CdPb<sub>4</sub>Te<sub>5</sub> (C2/m, No. 12) | vdW-DF (remark: doubtful: it includes the strain energy of another functional's geometry) | formation energy: -0.40 eV per atom
barium metavanadate (P2<sub>1</sub>/c, No. 14) | DFT (PBEsol) | volume: 13.2 Å³ per atom